When AuCu₁₄Al in Amm2 is calculated with DFT-PBEsol, the density of electronic states g(E) within roughly 0.4 eV on either side of the Fermi level is 0.309 states/eV per atom.